Calculated properties

perturbation theory (r2SCAN) run on Ag2MgGeTe4 [I-42m], temperature: 900, bands: hse06, carriers: holes, doping: 19 finished: optical dielectric constant (AMSET input) = 10.3
r2SCAN+rVV10 run on Sn3TeSe2 [P21/c] finished: bulk modulus = 28 GPa
hybrid DFT (HSE06) run on CuAu-ordered GaAlN2 finished: calculated band gap E_g = 4.18 eV
DFT (r2SCAN) run on Cd2Ge2AsP3(30-1) surface [C2] finished: surface energy σ = 0.70 J/m²